Simulation summary

Fd-3m LaRu2(100) on Fm-3m LiF(100) by r2SCAN+rVV10 → closest atomic contact across the interface 2.67 Å, dipole-induced potential shift at the interface 1.26 eV